Computed values

compound  symmetry  method  remark  ΔH_mix relative to Cr₃Ru (Pm3̄n) and Cr₃Co (Pm3̄n) [meV per atom]
Cr₆CoRu  #200  r²SCAN  doubtful  30.30